compound	space group	functional	high-to-low edge ratio of the lowest-lying vibrational band gap at the r2SCAN level (1 if no gap opens)	maximum phonon energy ħω_max (r²SCAN) [1/cm]	r2SCAN-calculated lowest optical vibrational frequency at Γ (minus sign for imaginary modes) [1/cm]
Li3LaBi2	P-3m1	r2SCAN, harmonic	1.3	361	63
KLiTe	P4/nmm	r2SCAN, harmonic	1.78	343	70